DFT results

With DFT-PBEsol, we obtain for rock-salt scandium phosphide a phonon-limited resistivity at 300 K of 12.1 μΩ cm.